Simulation summary

| formula | space group | system | theory | remark | result |
|---|---|---|---|---|---|
| Ta$_2$Ca$_2$O$_7$ | Fd$\bar{3}$m | - | DFT (r2SCAN) | - | electronic dielectric constant 4.48; wavenumber of the lowest optical phonon at the Γ point 53 cm^-1; maximum zone-center phonon frequency with LO-TO splitting 911 cm^-1 |
| double perovskite MnCoSm$_2$O$_6$ | - | temperature: 300 | Boltzmann equation in PET-OMat, on a structure that the potential relaxed and DFT didn't | without scattering by spins | lattice thermal conductivity along the b axis at room temperature from the Boltzmann transport equation with a machine-learning potential 4.35 W/(m·K); lattice contribution to the c-axis thermal conductivity at room temperature from Boltzmann transport theory with a machine learning potential (MLP) 4.90 W/(m·K) |
| cristobalite-type BAsO$_4$ | - | - | r2SCAN+rVV10 | - | theoretical E$_g$ 5.4 eV |
| IrFe$_5$ | P$\bar{3}$m1 | - | r2SCAN, with independent particles | - | film extinction coefficient at 193 nm 1.97; film refractive index at 193 nm 1.14; film thickness required to reach an optical density of 3 at 193 nm 57 nm |